First-principles data

r2SCAN run on Hg2Zr3CN (No. 160) finished: modulus of rigidity (G) = 64 GPa, modulus of elasticity = 166 GPa
HSE06 run on LaIr4Sn3Sb9 (R3) finished: computed VBM–CBM gap = 0.5 eV
DD-RSH-CAM, as a correction to r2SCAN run on Y2La4O9 (20-1) (No. 12) finished: ionisation energy (DD-RSH-CAM) = 7.40 eV, electron affinity χ calculated with DD-RSH-CAM = 1.22 eV
r2SCAN+rVV10 run on Ga2Ag2Te3Se (20-1) (No. 5) finished: E_surf = 0.5 J/m²
r2SCAN run on GaIn5Rh3Te (100) (No. 42) (remark: on (100), C next to Rh, O to In) finished: r2SCAN E_act for surface dissociation of CO2 (gas-phase initial state) = 0.67 eV, dissociation barrier of adsorbed CO2 (r2SCAN) = 0.83 eV, E_TS(CO2 dissociation, r²SCAN) = 0.67 eV
r2SCAN+U run on Mg3CdV4F16 (Imm2), (100) surface finished: E_surf = 0.7 J/m²
r2SCAN run on Sr3As2O6 (01-12) (No. 167) finished: E_surf = 0.4 J/m²
r2SCAN+rVV10 run on Na3Zn2AuO3 (P-62m) finished: theoretical density = 4.50 g/cc, E_hull (compound itself excluded from the hull) = 556 meV/atom, cohesive energy = 2.91 eV/atom